Calculated properties

Formula	Symmetry	Case	Method	Result	observed
ZrSnTe4	Cmc2_1, No. 36	-	r2SCAN	theoretical density 5.92 g/cm3; energy relative to competing phases -7 meV/atom; E_coh 3.65 eV atom⁻¹	-
Al2Te3 (aluminum telluride)	Cc, No. 9	-	HSE06	calculated VBM–CBM gap 2.13 eV	Al2Te3 (hexagonal, P63mc): band gap = 2.3 eV
NaGaTe2	I-42d	-	r2SCAN	mean atomic volume 33.9 Å^3/atom	-
Ho5Tl2Sb2(401)	Cmce, No. 64	-	PBEsol	electron work function 3.65 eV	-
CsCu5Se3	Pmma, No. 51	-	r2SCAN	bulk modulus B_0 34 GPa	-
ZrNiIr	P63/mmc	(21-30) surface, no spin	r2SCAN	surface formation energy 2.23 J m-2	-
Ti3Re	Fm-3m, No. 225	-	r2SCAN	modulus of rigidity (G) 31 GPa; Young's modulus 88 GPa	-
Fe2GeO4 (iron orthogermanate)	Fd-3m, No. 227	temperature: 300	Boltzmann equation in the hybrid HSE06	HSE06 mean relative line width of the phonon modes at 300 K from the Peierls-Boltzmann equation 1.87 %; coherence fraction κ_C/κ_L at 300 K (HSE06, BTE) 5.29 %	-
GeS2 (germanium disulfide)	Ibam, No. 72	temperature: 300, mass of: S, mass: 204.2	Boltzmann equation in r2SCAN+rVV10, with S's mass set to 204.2	wave-like tunneling fraction of the lattice thermal conductivity at 300 K from the Boltzmann transport equation in r2SCAN with the mass of one element altered 3.63 %; four-phonon scattering fraction for heat-carrying modes at 300 K from the Boltzmann transport equation with r2SCAN and an altered atomic mass for one element 21.4 %; phonon mean free path at 50% cumulative lattice thermal conductivity at 300 K (BTE, r2SCAN, one element's mass changed) 21.9 nm; lattice thermal conductivity along the a axis at 300 K from the Boltzmann transport equation in r2SCAN with the atomic mass of one element changed 0.39 W/mK; b-axis lattice thermal conductivity at 300 K (BTE, r2SCAN) with the atomic mass of one element changed 0.49 W/mK; lattice thermal conductivity along the c axis at 300 K (BTE, r2SCAN, one element's mass modified) 10.61 W/mK	-
Na2AsTe2	P2_12_12_1, No. 19	-	r2SCAN+rVV10	theoretical density 4.26 g/cm3; energy relative to competing phases 0 meV/atom; E_coh 2.75 eV atom⁻¹	-
CaCu3Mn2Ru2O12	Pn-3, No. 201	-	r2SCAN	modulus of rigidity (G) 108 GPa; Young's modulus 277 GPa	-
BaCdGa4O8(310)	Imm2, No. 44	-	r2SCAN	surface formation energy 1.17 J m-2	-
Sc2Nb3Si3	Cmcm, No. 63	-	r2SCAN	modulus of rigidity (G) 91 GPa; Young's modulus 226 GPa	-
Ag4Sn3Se8(11-20)	R-3m, No. 166	-	r2SCAN+rVV10	surface formation energy 0.44 J m-2	-
CaMo6Te8	R-3, No. 148	-	r2SCAN+rVV10	formation energy per atom -0.47 eV atom⁻¹	-
La4Ge2Bi(211)	I-42d, No. 122	-	r2SCAN	surface formation energy 0.84 J m-2	-
PrAgAl2(01-15)	R-3m, No. 166	-	r2SCAN	surface formation energy 1.24 J m-2	-
Cu2CdGeTeS3	Cm, No. 8	-	HSE06	calculated smallest direct band-gap energy E_g,dir 1.26 eV; theoretical density 5.04 g/cm3; energy relative to competing phases 32 meV/atom	-
ZrSbO4	P-1, No. 2	-	r2SCAN	mean atomic volume 12.8 Å^3/atom	-
Sc3AsTe2	C2/m, No. 12	-	r2SCAN+rVV10	total magnetic moment per atom 0.00 μB/atom	-
SrPd4P2	P4_2/mnm, No. 136	-	r2SCAN	modulus of rigidity (G) 43 GPa; Young's modulus 115 GPa	-
Mg2Ga2Te2S3	P-3m1, No. 164	-	r2SCAN+rVV10	a-axis lattice thermal conductivity at 300 K (r2SCAN, phonon BTE) 5.24 W/mK; phonon thermal conductivity along b at 300 K from r²SCAN Boltzmann transport calculations 5.24 W/mK; κ_ph ∥ c (300 K, BTE, r2SCAN) 0.78 W/mK; Λ_50 at 300 K (phonon BTE, r2SCAN) 28.7 nm; average lattice thermal conductivity κ_L at 300 K without isotope scattering (Boltzmann transport equation, r2SCAN) 3.84 W/mK; four-phonon scattering fraction for heat-carrying modes at 300 K from the Boltzmann transport equation with r2SCAN 10.3 %	-
AgPb4(010)	Ccce, No. 68	-	r2SCAN	surface formation energy 0.27 J m-2	-
CdGaPS	R3m, No. 160	-	r2SCAN+rVV10	modulus of rigidity (G) 34 GPa; Young's modulus 88 GPa	-